DFT results

surface reaction HCHO* → CH₂* + O* over Ru(0001) at a Me-amd coverage of 3.1 per nm², 1.59 nm² cell, Me-amd: N,N'-dimethylacetamidinate; harmonic transition-state theory on r2SCAN+rVV10//rev-vdW-DF2 (remark: the same calculation in rev-vdW-DF2 missed its lab check on clean surfaces' barriers; any barrier to entering the layer is left out); log10 of the reactive uptake coefficient at 300 °C, excluding site blocking by the layer: -0.3
HCOOH(a) → HCOO(a) + H(a) on the Mo(321) surface with a preadsorbed bromine density of 6.3 atoms/nm², 1.11 nm² cell; harmonic transition-state theory on rev-vdW-DF2 (remark: this method missed its lab check on clean surfaces' barriers; any barrier to entering the layer is left out); log10 of the reactive uptake coefficient at 300 °C, excluding site blocking by the layer: 0.0
reaction Rh(EtCp)(CO)2* → Rh(EtCp)(CO)* + CO* on Rh(111) precovered with 7.6 CO per nm², 1.57 nm² cell; harmonic transition-state theory on RPBE//rev-vdW-DF2 (remark: any barrier to entering the layer is left out; may be too fast, as any rise to the separated fragments isn't counted); log10 of the reactive uptake coefficient at 300 °C, excluding site blocking by the layer: -6.5